Computed values

With r²SCAN, we obtain for Cs$_{2}$AgAuTe$_{2}$ (11$\bar{2}$0) in P$\bar{6}$m2 (4.7 Å film) an ionisation energy of 3.8 eV.

With BEEF-vdW, we obtain for a substitutional P impurity at the Ti site (P$_\text{Ti}$) in CaTi$_{2}$O$_{4}$ in Cmcm (12.5% P) a density of states within about 0.4 eV of the Fermi energy of 0.384 states/eV per atom.

Calculations on KNaBeGeCl$_{6}$ in R3 with PBEsol yield a K$_{0}$ of 13 GPa.

Calculations on a substitutional Se impurity at the I site (Se$_\text{I}$) in KICl$_{2}$ in R$\bar{3}$m (1 in 7) with HSE06 (remark: doubtful: the run may have ended in a false, metastable or unconverged electronic or spin state) yield a theoretical largest energy gap near the Fermi level of 1.889 eV and a theoretical energy gap between occupied and unoccupied states of 0.000 eV.

With r²SCAN, we obtain for the (010) surface of HfZr4CN4 in Imm2 (6.8 Å film) a work function φ of 2.3 eV.

With PBEsol, we obtain for CrTi$_{2}$ZrN$_{4}$ in P4/mmm a density of states within about 0.4 eV of the Fermi energy of 0.427 states/eV per atom, a spin polarization P close to the Fermi level of 3.98 % and a maximum local spin moment of 2.249 μ_B.

Calculations on In₃Al₃SeSTe₄ in Cm with LDA (remark: doubtful: it includes the strain energy of another functional's geometry) yield an E$_{mix}$ (ref. In$_{3}$Al$_{3}$S$_{2}$Te$_{4}$ and In$_{3}$Al$_{3}$Se$_{2}$Te$_{4}$, both Cm) of 0.691 meV/atom.

Calculations on Zr$_{2}$NbSi$_{2}$ (101) in P4/mbm (11.4 Å film) with HSEsol (remark: doubtful: it includes the strain energy of another functional's geometry) yield an E$_{surf}$ of 2.8 J/m^2.